Calculated properties

Crystal & Symmetry & Case & Functional & Remark & Result \\
\hline
ZnO (zinc oxide) & - & V_{O}-Ag_{Zn} pair & r2SCAN & - & (+/2+) CTL above the VBM -0.44 eV; (-/+) CTL above the VBM 0.68 eV \\
BClO7Tm4 & No. 14 & Cl_{i} defect & r2SCAN with HSE06 band edges & 4f levels left out & (0/+) CTL above the VBM 1.68 eV; (0/+) CTL below the CBM 4.86 eV \\
WOBr4 (tungsten oxytetrabromide) & No. 79 & Tb_{W} defect & r2SCAN+rVV10 with HSE06 band edges & further charges may be stable & non-4f unpaired-electron count for net charge -1 0.00; non-4f unpaired-electron count for net charge -2 1; non-4f unpaired-electron count for net charge -3 0.00 \\
zinc-blende GaAs & F-43m & Cu on Ga's site next to Ga on As's site & HSE06 & Cu_Ga–Ga_As can rearrange into a lower defect & metastable (0/+) CTL above the VBM 0.20 eV; metastable (0/+) CTL below the CBM 1.15 eV \\